Simulation summary

1. Y6Fe2Bi (Immm): DFT (r2SCAN) unscreened plasma frequency 1.42 eV, Fermi-surface rms average of vF 1.76 ×10⁵ m/s, ρ0λ product 48.4 ×10⁻¹⁶ Ω m², minimum plasma frequency 1.06 eV, largest intraband plasma frequency 1.76 eV, ρλ product along the best axis 32.9 ×10⁻¹⁶ Ω m²
2. AlCuCa (Pnma): DFT (r2SCAN) unscreened plasma frequency 3.64 eV, Fermi-surface rms average of vF 5.82 ×10⁵ m/s, ρ0λ product 22.4 ×10⁻¹⁶ Ω m², minimum plasma frequency 3.33 eV, largest intraband plasma frequency 3.83 eV, ρλ product along the best axis 18.8 ×10⁻¹⁶ Ω m²
3. Ti3C2P (P63/mmc): DFT (r2SCAN) unscreened plasma frequency 4.09 eV, Fermi-surface rms average of vF 4.45 ×10⁵ m/s, ρ0λ product 13.5 ×10⁻¹⁶ Ω m², minimum plasma frequency 3.29 eV, largest intraband plasma frequency 4.44 eV, ρλ product along the best axis 11.3 ×10⁻¹⁶ Ω m²
4. NbPtB (Cmcm): DFT (r2SCAN) unscreened plasma frequency 4.61 eV, Fermi-surface rms average of vF 5.26 ×10⁵ m/s, ρ0λ product 13.3 ×10⁻¹⁶ Ω m², minimum plasma frequency 2.99 eV, largest intraband plasma frequency 5.24 eV, ρλ product along the best axis 10.3 ×10⁻¹⁶ Ω m²
5. LaPd3O4 (Pm-3n): DFT (r2SCAN) unscreened plasma frequency 2.37 eV, Fermi-surface rms average of vF 2.59 ×10⁵ m/s, ρ0λ product 24.6 ×10⁻¹⁶ Ω m²
6. AuSb2As2 (C2/m): r2SCAN+rVV10 unscreened plasma frequency 6.47 eV, Fermi-surface rms average of vF 11.3 ×10⁵ m/s, ρ0λ product 13.9 ×10⁻¹⁶ Ω m², minimum plasma frequency 3.22 eV, largest intraband plasma frequency 7.64 eV, ρλ product along the best axis 10.2 ×10⁻¹⁶ Ω m²
7. Ca2GaAl2 (C2/m): DFT (r2SCAN) unscreened plasma frequency 3.01 eV, Fermi-surface rms average of vF 4.87 ×10⁵ m/s, ρ0λ product 27.8 ×10⁻¹⁶ Ω m², minimum plasma frequency 2.00 eV, largest intraband plasma frequency 3.99 eV, ρλ product along the best axis 15.6 ×10⁻¹⁶ Ω m²
8. AlIr2Mg3Y3 (P-62m): DFT (r2SCAN) unscreened plasma frequency 3.59 eV, Fermi-surface rms average of vF 4.54 ×10⁵ m/s, ρ0λ product 19.0 ×10⁻¹⁶ Ω m², minimum plasma frequency 2.72 eV, largest intraband plasma frequency 4.89 eV, ρλ product along the best axis 10.4 ×10⁻¹⁶ Ω m²
9. CaMg2Au4 (Immm): DFT (r2SCAN) unscreened plasma frequency 5.38 eV, Fermi-surface rms average of vF 8.78 ×10⁵ m/s, ρ0λ product 15.9 ×10⁻¹⁶ Ω m², minimum plasma frequency 4.98 eV, largest intraband plasma frequency 5.89 eV, ρλ product along the best axis 13.0 ×10⁻¹⁶ Ω m²
10. Zn2Ag2Y (I4/mmm): DFT (r2SCAN) unscreened plasma frequency 6.14 eV, Fermi-surface rms average of vF 7.59 ×10⁵ m/s, ρ0λ product 10.3 ×10⁻¹⁶ Ω m², minimum plasma frequency 6.07 eV, largest intraband plasma frequency 6.18 eV, ρλ product along the best axis 9.89 ×10⁻¹⁶ Ω m²
11. Mn3Fe9C4 (P1): DFT (r2SCAN) unscreened plasma frequency 2.42 eV, Fermi-surface rms average of vF 2.46 ×10⁵ m/s, ρ0λ product 23.6 ×10⁻¹⁶ Ω m², minimum plasma frequency 2.32 eV, largest intraband plasma frequency 2.48 eV, ρλ product along the best axis 20.7 ×10⁻¹⁶ Ω m²
12. Ir19Y5P12 (P-62m): DFT (r2SCAN) unscreened plasma frequency 1.01 eV, Fermi-surface rms average of vF 1.36 ×10⁵ m/s, ρ0λ product 73.2 ×10⁻¹⁶ Ω m², minimum plasma frequency 0.65 eV, largest intraband plasma frequency 1.48 eV, ρλ product along the best axis 35.9 ×10⁻¹⁶ Ω m²
13. Zn3Pt4Ti2 (C2/m): DFT (r2SCAN) unscreened plasma frequency 3.34 eV, Fermi-surface rms average of vF 4.00 ×10⁵ m/s, ρ0λ product 19.2 ×10⁻¹⁶ Ω m², minimum plasma frequency 2.41 eV, largest intraband plasma frequency 4.11 eV, ρλ product along the best axis 13.1 ×10⁻¹⁶ Ω m²
14. Ir7Rh2La3 (R-3m): DFT (r2SCAN) unscreened plasma frequency 3.16 eV, Fermi-surface rms average of vF 2.81 ×10⁵ m/s, ρ0λ product 15.0 ×10⁻¹⁶ Ω m², minimum plasma frequency 3.05 eV, largest intraband plasma frequency 3.21 eV, ρλ product along the best axis 14.2 ×10⁻¹⁶ Ω m²
15. Au3MoV12 (Pmmm): DFT (r2SCAN) unscreened plasma frequency 1.79 eV, Fermi-surface rms average of vF 1.27 ×10⁵ m/s, ρ0λ product 21.5 ×10⁻¹⁶ Ω m², minimum plasma frequency 1.55 eV, largest intraband plasma frequency 1.98 eV, ρλ product along the best axis 18.0 ×10⁻¹⁶ Ω m²
16. GaIr2BaGe (I4mm): DFT (r2SCAN) unscreened plasma frequency 3.78 eV, Fermi-surface rms average of vF 5.64 ×10⁵ m/s, ρ0λ product 20.5 ×10⁻¹⁶ Ω m², minimum plasma frequency 3.06 eV, largest intraband plasma frequency 4.91 eV, ρλ product along the best axis 12.3 ×10⁻¹⁶ Ω m²
17. Ga3Cu5La2 (Ibam): DFT (r2SCAN) unscreened plasma frequency 3.37 eV, Fermi-surface rms average of vF 3.35 ×10⁵ m/s, ρ0λ product 16.2 ×10⁻¹⁶ Ω m², minimum plasma frequency 3.20 eV, largest intraband plasma frequency 3.61 eV, ρλ product along the best axis 13.8 ×10⁻¹⁶ Ω m²
18. Rh6RuV (P4/mmm): DFT (r2SCAN) unscreened plasma frequency 5.73 eV, Fermi-surface rms average of vF 4.41 ×10⁵ m/s, ρ0λ product 7.27 ×10⁻¹⁶ Ω m², minimum plasma frequency 5.44 eV, largest intraband plasma frequency 5.87 eV, ρλ product along the best axis 7.07 ×10⁻¹⁶ Ω m²
19. AgBi2Se4 (C2/m): r2SCAN+rVV10 unscreened plasma frequency 2.65 eV, Fermi-surface rms average of vF 3.28 ×10⁵ m/s, ρ0λ product 25.0 ×10⁻¹⁶ Ω m², minimum plasma frequency 1.90 eV, largest intraband plasma frequency 3.38 eV, ρλ product along the best axis 16.5 ×10⁻¹⁶ Ω m²
20. Ga6MgCa (Pmm2): DFT (r2SCAN) unscreened plasma frequency 5.82 eV, Fermi-surface rms average of vF 9.19 ×10⁵ m/s, ρ0λ product 14.3 ×10⁻¹⁶ Ω m², minimum plasma frequency 3.85 eV, largest intraband plasma frequency 7.19 eV, ρλ product along the best axis 10.4 ×10⁻¹⁶ Ω m²
21. Ga6PtRu5 (Immm): DFT (r2SCAN) unscreened plasma frequency 5.35 eV, Fermi-surface rms average of vF 5.61 ×10⁵ m/s, ρ0λ product 11.0 ×10⁻¹⁶ Ω m², minimum plasma frequency 5.01 eV, largest intraband plasma frequency 5.77 eV, ρλ product along the best axis 9.95 ×10⁻¹⁶ Ω m²
22. Au3CuCa (I4mm): DFT (r2SCAN) unscreened plasma frequency 4.75 eV, Fermi-surface rms average of vF 6.42 ×10⁵ m/s, ρ0λ product 16.7 ×10⁻¹⁶ Ω m², minimum plasma frequency 4.45 eV, largest intraband plasma frequency 4.90 eV, ρλ product along the best axis 16.5 ×10⁻¹⁶ Ω m²
23. Pt2EuLa (Amm2): DFT (r2SCAN) unscreened plasma frequency 3.84 eV, Fermi-surface rms average of vF 4.47 ×10⁵ m/s, ρ0λ product 16.4 ×10⁻¹⁶ Ω m², minimum plasma frequency 3.50 eV, largest intraband plasma frequency 4.01 eV, ρλ product along the best axis 14.7 ×10⁻¹⁶ Ω m²
24. Ru2GaAs (P4/mmm): DFT (r2SCAN) unscreened plasma frequency 6.32 eV, Fermi-surface rms average of vF 9.71 ×10⁵ m/s, ρ0λ product 12.2 ×10⁻¹⁶ Ω m², minimum plasma frequency 5.37 eV, largest intraband plasma frequency 6.74 eV, ρλ product along the best axis 10.7 ×10⁻¹⁶ Ω m²